## the first intermediate in the aqueous cleavage of the Si-Si bond of SiH(NH2)2-SiH3 (a cluster model of silicon-rich nitride) by HF, 3 further explicit waters, etchant at 1 mol/L, associative path; at this point: adduct
B3LYP-D4/C-PCM results
interatomic distance r(Si-Si) for the bond to the departing group: 2.357 angstrom
Si–F bond distance (new bond): 1.752 angstrom
angle between the newly bound group and the leaving group at the reaction center: 90 °

## clean W(100), one impact of a neutral 15 eV He atom, incident along the normal, on a line that passes 1.86 Å from W at the top and 1.91 Å from W at the top, slab at 0 K, depths below the host's highest atom, negative above it
r²SCAN molecular dynamics results
remark: one trajectory, not a mean
total kinetic energy of the slab atoms after 16.6 fs: 0.18 eV
total kinetic energy of the slab atoms after 20.2 fs: 0.42 eV
total kinetic energy of the slab atoms after 23 fs: 0.72 eV
total kinetic energy of the slab atoms after 51.5 fs: 2.85 eV
total kinetic energy of the slab atoms after 115.7 fs: 3.91 eV
total kinetic energy of the slab atoms after 178.3 fs: 2.75 eV

## Q³ α-cristobalite SiO$_{2}$(101) surface (4.9 SiOH nm⁻²), band of the O-H stretch of weakly hydrogen-bonded OH bonded to Si (the lower in wavenumber of 2 such; one mode per cell) at the reacting site after the step O-Hf(C5H5)(OH)2* + H2O → O-Hf(OH)3* + CpH (earlier: HfCp(NMe2)3 binds at O-H and loses NMe2 as HNMe2, then H2O replaces the grafted group's NMe2 with OH, releasing HNMe2 (twice)), 1.6 nm² cell
r²SCAN+rVV10 results
remark: such values missed their lab check in r2SCAN+rVV10; the product may have lower forms
harm. freq.: 3711 cm-1
harmonic frequency of the deuterated isotopologue (D replacing H): 2703 cm-1

## single copper adatom at the B-type step edge, with its triangular microfacet, on palladium (111)
RPBE results
remark: the same calculation in r2SCAN+rVV10 missed its lab check on barriers; the slab's magnetism may be an artefact
terrace migration energy for hopping, upper terrace: 0.102 eV
edge-diffusion activation barrier at the lower step edge (hop mechanism): 0.302 eV
E$_{a}$ for step descent by hopping (initial state at the upper step edge): 0.484 eV
Schwoebel barrier for hopping over the step edge (descent saddle less terrace saddle): 0.408 eV
E$_{a}$ for step descent by exchange (initial state at the upper step edge): 0.302 eV
Ehrlich-Schwoebel (ES) barrier, exchange mechanism, as descent saddle minus terrace saddle: 0.226 eV

## m-HfO$_{2}$, substitutional Ta impurity at the Hf site next to H in an interstitial position, net spin 0 μB at charge +2 and 1 μB at charge +1, in a metastable form at charge +1
r2SCAN meta-GGA results
remark: one charge is never the lowest (negative U); the pair isn't bound at some charges
ΔQ in the one-dimensional configuration coordinate diagram (+2/+1): 1.40 amu^½ Å
maximum ionic displacement between the +2 and +1 charge states: 0.17 angstrom

## amorphous In-Ga-Zn oxide (In:Ga:Zn = 1:4:1), Zn atom (bonded to 4 O; 2.44 Å from the defect) at interstitial H (charge -1; as a hydroxyl; nearest metals Zn at 2.4 Å, Ga at 2.5 Å, In at 2.6 Å, Zn at 2.7 Å and Zn at 2.7 Å)
HSE06 on r²SCAN geometries results
remark: such values missed their lab check; a learned potential made the glass; it may ionize in a larger cell; metals trap two of the electrons, and in HSE06 such forms are almost never as stable as charge +1
⁶⁷Zn quadrupole coupling C_Q (eQV_zz/h): -45.6 MHz

## amorphous InGaZnO_x (In/Ga/Zn molar ratio 10/1/1), In atom (with a share of the trapped electrons; neighbours O at 2.12, 2.12, 2.23 and 2.23 Å; nearest metal In at 2.88 Å; 3.61 Å from the defect) at an O vacancy (charge 0; the missing O was bonded to 3 In; nearest metals In at 2.1 Å, In at 2.2 Å, In at 2.8 Å, In at 3.6 Å and In at 3.6 Å)
LAK ΔSCF on r²SCAN geometries results
remark: not checked against measurements; a learned potential made the glass; it may ionize in a larger cell; includes a lasting rearrangement of the glass
indium 3d core-level binding energy minus its mean value in the film without defects: -0.21 eV

## zinc blende ZnS, substitutional vanadium impurity at the Zn site, net spin 2 μB at charge +1 and 3 μB at charge 0
HSE06 hybrid DFT results
remark: from an extrapolated curve; such barriers missed their lab check, and real ones can be far lower
classical electron capture barrier at charge +1 from the configuration coordinate diagram: 0.65 eV

## Au at the Cu(111)/TaN(0001) coincidence interface with Ta-terminated WC-type TaN, most stable site, one solute atom per 0.66 nm², matched at 4:3 surface cells, rotated by 30°, TaN strained by -0.6% and -0.6%
r2SCAN meta-GGA results
remark: an idealized interface, with no sites tried inside the TaN
nearest Cu neighbor distance of the Au solute: 2.45 angstrom
nearest Ta neighbor distance of the Au solute: 2.62 angstrom
Bader charge of the Au solute: -0.84 e
Voronoi atomic volume of segregated Au: 13.6 Å3

## pristine α-Al$_{2}$O$_{3}$(0001), surface Al atom (bonded to 3 O, and to S of the adsorbate; 0.4 Å above the adsorbate-free surface's top heavy atom) beside adsorbed atomic S, coverage 0.73 per nm²
HSE06 ΔSCF on r²SCAN+rVV10 geometries results
remark: its lab check passed, but had no case like this; its calibration, in a metal, may not carry over
Al 2p3/2 BE (vs. E$_{vac}$ of the adsorbate-free surface, one-point calibration to experiment): 78.79 eV

## amorphous In-Ga oxide (In:Ga = 2:1), In atom (bonded to 6 O; to 5 O without the defect; 2.07 Å from the defect) at an O vacancy (charge +2; the missing O was bonded to 3 In and 1 Ga; nearest metals Ga at 1.8 Å, In at 2.1 Å, In at 2.1 Å, In at 2.6 Å and Ga at 3.8 Å)
r2SCAN meta-GGA results
remark: such values missed their lab check, which had only other elements; a learned potential made the glass; includes a lasting rearrangement of the glass
C_Q(¹¹⁵In): -176 MHz
asymmetry parameter of the nuclear quadrupole interaction: 0.65

## β-Si$_{3}$N$_{4}$ in P6$_{3}$/m, substitutional C impurity at the Si site next to a substitutional Ge impurity at the Si site, net spin 0 μB at charge -2 and 1 μB at charge -3, in a metastable form at charge -2
r2SCAN meta-GGA results
remark: one charge is never the lowest (negative U)
ΔQ in the one-dimensional configuration coordinate diagram (-2/-3): 5.32 amu^½ Å
maximum ionic displacement between the -2 and -3 charge states: 0.90 angstrom

## Ti$_{3}$AlC(001)/m-HfO$_{2}$(001)/Ti$_{3}$AlC(001) stack, Hf atom (bonded to 4 O at 1.98 to 2.47 Å, 1 Al at 2.97 Å and 1 Ti at 3.19 Å; 3.4 Å from the defect's centre; 2.6 Å into the monoclinic HfO2(001) from the electrode's outer plane) at F on O's site (2.7 Å into the monoclinic HfO2(001) from the electrode's outer plane) in a stack
LAK ΔSCF on r²SCAN geometries results
remark: atoms' shifts narrowly missed their lab check; one small model of the interface; atoms move off their sites; the stack's own moments are left out; a final state screened by an electron from the metal, up to 1 eV under the poorly screened one; the oxide's binding energies are probably too high
E$_{B}$^F(Hf 4f, solid) − E$_{B}$^V(Hf 4f, HfF$_{4}$ gas): -9.08 eV

## conversion of Rh(acac)* and H* into Rh* and Hacac* on an Rh(100) slab, Hacac: acetylacetone (enol), acac: acetylacetonate
harmonic transition-state theory on rev-vdW-DF2 results
remark: this method missed its lab check on barriers
log10 of the site-normalized forward rate constant in s⁻¹ at unit coverages, 200 °C: 1.0
log10 of the site-normalized forward rate constant in s⁻¹ at unit coverages, 300 °C: 3.2
log10 of the site-normalized forward rate constant in s⁻¹ at unit coverages, 400 °C: 4.7
log10 of the reverse reaction rate per site in s⁻¹ at unit coverages and 300 °C: 5.5

## surface reaction Al(CH$_{3}$)F$_{2}$_ads → AlF$_{2}$_ads + CH$_{3}$_ads on Ni$_{2}$Al$_{3}$(10$\bar{1}$1), Al termination
rev-vdW-DF2 results
Al-C bond length in the transition state (breaking bond): 2.59 angstrom
magnitude of the imaginary frequency at the transition state in the rigid-slab approximation: 48 cm-1
net atomic Bader charges summed over the adsorbate in the transition state: -1.47 e
zero-point energy correction to the forward activation energy: -0.03 eV

## Si$_{2}$CN$_{4}$ in Aea2, Cr in an interstitial position
r2SCAN meta-GGA results
Bader charge of the Cr atom in charge state +3: 1.68 e
Bader charge of the Cr atom in charge state +2: 1.40 e
Bader charge of the Cr atom in charge state 0: 1.37 e
Bader charge of the Cr atom in charge state -1: 1.36 e
Bader charge of the Cr atom in charge state -2: 1.36 e
Bader charge of the Cr atom in charge state -3: 1.31 e

## wurtzite ZnO, substitutional Pt impurity at the Zn site, neutral, 2 unpaired electrons, Pt relaxed off the site, 1e20 defects/cm³
r²SCAN + T-matrix and Boltzmann transport results
remark: this method missed its lab check; leaves out scattering by the defect's spin or reorientation; the longest shear waves are probably too slow; rough, as an atom is too loosely held to be harmonic
average mass-only phonon-defect scattering rate at 0.5 THz: 0.053 ns⁻¹
average mass-only phonon-defect scattering rate at 1 THz: 1.0 ns⁻¹

## breakdown of Ir(CH$_{2}$CHCH$_{2}$)(CO)$_{2}$ already adsorbed on iridium (100) into Ir(CO)$_{2}$* and CH$_{2}$CHCH$_{2}$*
harmonic transition-state theory on optB88-vdW//rev-vdW-DF2 results
remark: the same calculation in rev-vdW-DF2 missed its lab check on barriers
log10 k$_{f}$(200 °C) in s⁻¹: 11.3
log10 k$_{f}$(300 °C) in s⁻¹: 11.5
log10 k$_{f}$(400 °C) in s⁻¹: 11.7
log10 of the reverse reaction rate per site in s⁻¹ at unit coverages and 300 °C: 8.0

## gas-phase proton-transfer reaction MoBr$_{4}$ + H$_{2}$O$_{2}$ → Mo(OOH)Br$_{3}$ + HBr
transition-state theory with Eckart tunneling on PBE0-D3(BJ)//ωB97X-D3(BJ) results
remark: the same calculation in ωB97M-V missed its lab check on rates
base-10 logarithm of the limiting high-pressure rate constant k$_{∞}$ in cm³ molecule⁻¹ s⁻¹ at 100 °C: -16.3
base-10 logarithm of the limiting high-pressure rate constant k$_{∞}$ in cm³ molecule⁻¹ s⁻¹ at 200 °C: -15.7
base-10 logarithm of the limiting high-pressure rate constant k$_{∞}$ in cm³ molecule⁻¹ s⁻¹ at 300 °C: -15.4
base-10 logarithm of the limiting high-pressure rate constant k$_{∞}$ in cm³ molecule⁻¹ s⁻¹ at 400 °C: -15.1

## bixbyite In2O3 in Ia-3, Mg on In's site, charge -1, S6 symmetry, local vibrational mode: the only one, in a phonon gap
r2SCAN meta-GGA results
remark: its lab check passed, but had no case like this; may lie within the host's longitudinal optical band
harm. freq.: 271 cm-1
harmonic frequency with ²⁶Mg replacing ²⁴Mg at the defect's Mg site: 267 cm-1

## β-ZrF$_{4}$(100) with one additional formula unit of ZrF$_{4}$, reaction ZrBr2* + F* + HBr(g) → ZrBr3* + HF(g) at the added Zr atom (originally bonded to 6 F), 1.54 nm² cell
RPBE//r²SCAN+rVV10 results
remark: not checked against measurements; a state may be metastable
ΔE$_{rxn}$ for the ligand-uptake step: -0.22 eV

## Ni(dmap)2 adsorbed on Ni/Si-terminated NiSi(111) precovered with 10.4 O per nm², 1.54 nm² cell, dmap: 1-dimethylamino-2-propoxide
rev-vdW-DF2 results
remark: this method missed its lab check on clean surfaces; the surface itself rearranges; the layer rearranges into a lower form than its reference; an adsorbed state may be short-lived; the layer has a lower arrangement that the search missed; may include a further rebuilding of the surface
adsorption energy, with more negative values meaning stronger binding: -3.17 eV

## gas-phase ligand-exchange reaction MoO$_{2}$F$_{2}$ + SiH(CH$_{3}$)$_{3}$ → MoH(O)$_{2}$F + SiF(CH$_{3}$)$_{3}$
r²SCAN-D4//ωB97X-D3(BJ) results
remark: not checked against measurements
ΔH‡(298 K) relative to separated reactants on the singlet surface: 41.0 kJ/mol

## Zn2SnO4 (P4122) with Ti on 12.5% of the Sn sites (1.5×10²¹ cm⁻³), periodic array of neutral dopants, at the undoped r2SCAN lattice, no spin-orbit coupling
r2SCAN meta-GGA results
remark: not checked against measurements
first moment of the second-lowest Ti d-derived conduction-band level, measured from the VBM: 5.66 eV
onset of the second-lowest Ti d-derived conduction-band level above the VBM: 5.23 eV
top of the second-lowest Ti d level in the conduction band above the valence band edge: 6.05 eV
occupancy of the next-lowest Ti d level in the conduction band: 0.0 %
Ti weight of the second-lowest Ti d level in the CB: 42 %